DFT results

CsTlI2 (space group No. 123)
functional: r2SCAN+rVV10
formation energy: -1.24 eV per atom

NaNbS2 (space group P63/mmc)
functional: HSE06
computed E<sub>g</sub>^dir: 1.72 eV

zinc indium gallium sulfide Zn<sub>3</sub>InGaS<sub>5</sub> (space group R3m, no. 160)
functional: r2SCAN+rVV10, averaged at 300 K
average hole effective mass: 0.92 mₑ

zinc chromate(VI) (space group Cmcm, no. 63)
functional: r2SCAN, of the electrons alone
Δn: 0.216
optical refractive index: 2.123

cesium lead fluoride Cs<sub>3</sub>Pb<sub>2</sub>F<sub>7</sub> (space group Cmc2<sub>1</sub>, no. 36)
functional: r2SCAN
volume: 23.6 A^3/atom

Al<sub>2</sub>Zr<sub>3</sub>Te<sub>8</sub>Cl<sub>2</sub> (space group P-3m1, no. 164)
functional: r2SCAN
net spin moment: 0.00 Bohr magnetons per atom

NaPdTlIn3 (space group Pmma)
functional: a learned potential, quasi-harmonic to first order, on a structure that the potential relaxed and DFT didn't
α<sub>L</sub> (directional avg., 300 K, ML potential): 21.7 ppm/°C
average Grüneisen parameter at 300 K from a machine-learning potential: 1.85
(∂P/∂T)_V at 300 K from a machine-learned interatomic potential: 3.24 MPa/K
MLIP-predicted coefficient of thermal expansion α<sub>a</sub> at 300 K: 24.9 ppm/°C
linear thermal expansivity parallel to b at T = 300 K (machine-learned force field): 21.6 ppm/°C
axial thermal expansivity (1/c)(dc/dT) at 300 K from an ML potential: 18.7 ppm/°C

lanthanum orthoarsenate (space group P2<sub>1</sub>/c, no. 14), temperature: 300
functional: Boltzmann equation in PET-MAD, on a structure that the potential relaxed and DFT didn't
Tr(κ<sub>L</sub>)/3 at 300 K (BTE, ML interatomic potential): 2.30 W/mK
MLIP-BTE lattice thermal conductivity κ<sub>L</sub> in the best-conducting direction at 300 K: 2.65 W/mK
smallest eigenvalue of κ<sub>lat</sub> (ML potential, phonon BTE, T = 300 K): 2.09 W/mK
ratio of maximum to minimum directional lattice thermal conductivity at 300 K from the Boltzmann transport equation with a machine learning interatomic potential: 1.27
average isotopically pure lattice thermal conductivity at 300 K (BTE, machine-learning potential): 2.30 W/mK
mode-averaged relative phonon linewidth ⟨Γ/ω⟩ (MLFF + BTE, 300 K): 2.6 %

potassium metaborate (space group R-3m, no. 166)
functional: HSE06
formation energy: -2.20 eV per atom
measured: KBO2 (R-3c): formation enthalpy -981.6 kJ/mol (298.15 K)

TaMo2S6 (space group Cm)
functional: r2SCAN with spin-orbit coupling
Fermi-surface-averaged spin splitting in r²SCAN: 126 meV

Ga-Al compound GaAl<sub>4</sub> (space group Cmcm, no. 63)
functional: r2SCAN
density: 3.63 g/cc
atomization energy per atom: 3.42 eV per atom
DOS at the Fermi level: 0.353 per eV per atom

lithium iridium antimonide Li<sub>2</sub>IrSb (space group F-43m, no. 216)
functional: r2SCAN+rVV10
volume: 14.9 A^3/atom

rubidium niobium chloride RbNbCl<sub>6</sub> (space group F-43m, no. 216)
functional: r2SCAN+rVV10
volume: 30.1 A^3/atom

UOCl<sub>4</sub> (space group I4/m, no. 87)
functional: r2SCAN+D4
density: 4.04 g/cc
decomposition energy ΔE<sub>d</sub> (compound minus competing phases): 24 meV per atom

palladium gold thallium selenide Pd<sub>3</sub>AuTl<sub>2</sub>Se (space group I4/mmm, no. 139)
functional: r2SCAN
intraband plasma energy at the r2SCAN level: 2.33 eV
r2SCAN resistivity of a square wire of width 8 nm at 300 K: 76.9 μΩ-cm
r2SCAN electron-phonon resistivity at 77 K in the Ziman approximation: 17.10 μΩ-cm
r2SCAN phonon-limited TCR at 300 K: 0.345 % per K
Drude relaxation time at 300 K (r2SCAN): 10.8 fs
ratio of the largest to the smallest principal resistivity: 11.44

Cu-Be-Al compound CuBeAl (space group Imma, no. 74)
functional: r2SCAN
planar-surface α<sub>s</sub>: 34 %
plasmonic FOM (−Re ε/Im ε) at 250 nm: 0.89
power reflection coefficient at 250 nm: 60 %
luminous transmittance in daylight (10 nm film): 12 %